Within PET-OMat-S+D3(BJ) (machine-learned potential), rhombohedral ordered GaP0.75As0.25 in R3m is found to have a formation energy of -0.37 eV atom⁻¹.

Within PBEsol, hexagonal LaAuSi in P6_3mc is found to have a formation energy of -0.88 eV atom⁻¹.